DFT (r2SCAN) predicts that Sr(BF₄)₃ (P6₃/m, #176) has a resistivity × MFP, worst axis of 456 ×10⁻¹⁶ Ω m² and a transport spin polarization P_t of -100 %.
DFT (r2SCAN) predicts that Cr₂Ni₅Ru (Immm, #71) has a resistivity × MFP, worst axis of 9.58 ×10⁻¹⁶ Ω m² and a transport spin polarization P_t of 0.0 %.
DFT (r2SCAN) gives Ni₄RuGa₅ (P4/mmm, #123) a resistivity × MFP, worst axis of 19.1 ×10⁻¹⁶ Ω m².
DFT (r2SCAN) gives Sr₂YAu₂ (P4/mbm, #127) a resistivity × MFP, worst axis of 29.3 ×10⁻¹⁶ Ω m².
DFT (r2SCAN) predicts that NbFeB (Pnma, #62) has a resistivity × MFP, worst axis of 34.5 ×10⁻¹⁶ Ω m² and a transport spin polarization P_t of -27 %.
DFT (r2SCAN) gives Hf₆ZnIn₂ (P-62m, #189) a resistivity × MFP, worst axis of 63.3 ×10⁻¹⁶ Ω m².
DFT (r2SCAN) predicts that FeCo₂GaN (P4/mmm, #123) has a resistivity × MFP, worst axis of 20.0 ×10⁻¹⁶ Ω m².
DFT (r2SCAN) predicts that La₃FeGa₅ (P-62m, #189) has a resistivity × MFP, worst axis of 51.2 ×10⁻¹⁶ Ω m².